Simulation summary

ScTiNi (Pnma), (001) surface, 14.7 Å film | vdW-DF2 | electronic DOS in a window of about ±0.2 eV centered on the Fermi energy: 1.139 states/eV per atom
HfTa2Nb2, (0001) film, about 10 Å thick (on the ordered crystal's own axes), with V for the outermost Ta | DFT-HSE06 | electronic DOS in a window of about ±0.2 eV centered on the Fermi energy: 0.663 states/eV per atom | spin polarization near the Fermi level: -15.70 % | largest local magnetic moment (spin contribution): 2.344 μB
monoclinic RuFeIr₃ (C2/m) | DFT (LDA) | electronic DOS in a window of about ±0.2 eV centered on the Fermi energy: 1.008 states/eV per atom | spin polarization near the Fermi level: 10.88 % | largest local magnetic moment (spin contribution): 2.021 μB
rhombohedral CoPtNi₅ (R3m), (112̄0) surface, 5.1 Å film | DFT-PBEsol | electronic DOS in a window of about ±0.2 eV centered on the Fermi energy: 1.724 states/eV per atom | spin polarization near the Fermi level: -77.93 % | largest local magnetic moment (spin contribution): 1.934 μB
HfZr2 (P6/mmm), (10-11) surface, 10.0 Å film | LDA (VWN) | electronic DOS in a window of about ±0.2 eV centered on the Fermi energy: 1.486 states/eV per atom
La2PdCu (Amm2), (010) surface, 3.9 Å film | DFT-r2SCAN | electronic DOS in a window of about ±0.2 eV centered on the Fermi energy: 1.206 states/eV per atom
orthorhombic TiPt₅ (Cmmm), (100) surface, 3.9 Å film | AM05 | electronic DOS in a window of about ±0.2 eV centered on the Fermi energy: 0.655 states/eV per atom
hexagonal Pt₂SnBi (P6̄m2), (112̄0) surface, 8.5 Å film | r2SCAN+SOC (remark: doubtful) | electronic DOS in a window of about ±0.2 eV centered on the Fermi energy: 0.515 states/eV per atom
BaAg₂Al, (112̄0)-oriented slab, about 11 Å thick (on the ordered crystal's own axes) | DFT-r2SCAN | electronic DOS in a window of about ±0.2 eV centered on the Fermi energy: 0.733 states/eV per atom
monoclinic TiTa₂C₂ (C2/c) | DFT-PBEsol | electronic DOS in a window of about ±0.2 eV centered on the Fermi energy: 0.545 states/eV per atom | arithmetic mean of the Voigt and Reuss shear moduli: 112.4 GPa | aggregate Young's modulus Y (VRH): 290.6 GPa | νH: 0.293 | longitudinal sound speed in the polycrystalline material: 5.759 km/s | S-wave velocity of the polycrystalline material: 3.118 km/s
FePd3Cu (Cmcm), (100) surface, 3.9 Å film | HISS | electronic DOS in a window of about ±0.2 eV centered on the Fermi energy: 0.308 states/eV per atom | largest local magnetic moment (spin contribution): 3.595 μB
Ta2AuAl (P4mm), (110) surface, 8.0 Å film | DFT-r2SCAN | electronic DOS in a window of about ±0.2 eV centered on the Fermi energy: 0.704 states/eV per atom
orthorhombic Ti₅C₄O (Immm), (001) surface, 7.6 Å film | DFT (LDA) | electronic DOS in a window of about ±0.2 eV centered on the Fermi energy: 0.282 states/eV per atom
tetragonal SrCu₂AsSb (P4/nmm), (100) surface, 8.8 Å film | r2SCAN+SOC (remark: doubtful) | electronic DOS in a window of about ±0.2 eV centered on the Fermi energy: 0.476 states/eV per atom
orthorhombic Y₂Al (Pnma), (001) surface, 14.1 Å film | mBEEF | electronic DOS in a window of about ±0.2 eV centered on the Fermi energy: 0.888 states/eV per atom
tetragonal La₂YNi (P4mm), (110) surface, 9.8 Å film | DFT-r2SCAN (remark: doubtful) | electronic DOS in a window of about ±0.2 eV centered on the Fermi energy: 1.065 states/eV per atom
rhombohedral Ag₆Al (R3̄), (112̄0) surface, 11.3 Å film | DFT (LDA) | electronic DOS in a window of about ±0.2 eV centered on the Fermi energy: 0.318 states/eV per atom
monoclinic Hf₂NbWC₄ (C2/m) | DFT-r2SCAN | electronic DOS in a window of about ±0.2 eV centered on the Fermi energy: 0.314 states/eV per atom
hexagonal RhAl₂ (P6̄2m), (101̄0) surface, 12.3 Å film | DFT-PBEsol | electronic DOS in a window of about ±0.2 eV centered on the Fermi energy: 0.458 states/eV per atom
Rh₃CuZn₂, (010)-oriented slab, about 13 Å thick ({110} on the underlying cubic axes), with Au for the outermost Cu | DFT-HSE06 | electronic DOS in a window of about ±0.2 eV centered on the Fermi energy: 0.641 states/eV per atom
tetragonal ScNbSi (P4/nmm), (100) surface, 3.8 Å film | DFT-r2SCAN | electronic DOS in a window of about ±0.2 eV centered on the Fermi energy: 1.026 states/eV per atom
trigonal Rh₂Co₃Ni (P3m1), (112̄0) surface, 7.7 Å film | rev-vdW-DF2 | electronic DOS in a window of about ±0.2 eV centered on the Fermi energy: 1.510 states/eV per atom | spin polarization near the Fermi level: -35.44 % | largest local magnetic moment (spin contribution): 1.910 μB
NbSn2S6 (P-31m), sheet, 3 layers | DFT (LDA) | electronic DOS in a window of about ±0.2 eV centered on the Fermi energy: 0.218 states/eV per atom
PdNi2Al3 (P4/mmm), (110) surface, 6.2 Å film | DFT-PBEsol | electronic DOS in a window of about ±0.2 eV centered on the Fermi energy: 0.470 states/eV per atom
rhombohedral Pd₂Ni₂Zn₃ (R3̄m), (101̄1) surface, 3.5 Å film | DFT-HSE06 | electronic DOS in a window of about ±0.2 eV centered on the Fermi energy: 0.234 states/eV per atom
tetragonal CaV₂Ga₄ (I4/mmm), (101) surface, 4.0 Å film | DFT-HSE06 | electronic DOS in a window of about ±0.2 eV centered on the Fermi energy: 0.619 states/eV per atom
orthorhombic CaCuO₂ (Cmmm), (110) surface, 13.5 Å film | DFT-HSE06 | electronic DOS in a window of about ±0.2 eV centered on the Fermi energy: 0.177 states/eV per atom
RuB2, (110) film, about 7 Å thick, with C for the outermost B | DFT-HSE06 | electronic DOS in a window of about ±0.2 eV centered on the Fermi energy: 0.199 states/eV per atom
trigonal TiWP₂ (P3̄m1), (112̄0) surface, 11.2 Å film | DFT-PBEsol | electronic DOS in a window of about ±0.2 eV centered on the Fermi energy: 0.663 states/eV per atom
tetragonal MoCo₈ (I4/mmm), (100) surface, 14.9 Å film | DFT-PBEsol | electronic DOS in a window of about ±0.2 eV centered on the Fermi energy: 1.214 states/eV per atom | spin polarization near the Fermi level: -62.23 % | largest local magnetic moment (spin contribution): 1.793 μB
tetragonal Ag₂Cu₃ (P4/nmm) | vdW-DF-cx | electronic DOS in a window of about ±0.2 eV centered on the Fermi energy: 0.304 states/eV per atom
LaPdSb2 (P4/nmm) | HISS+SOC | electronic DOS in a window of about ±0.2 eV centered on the Fermi energy: 0.474 states/eV per atom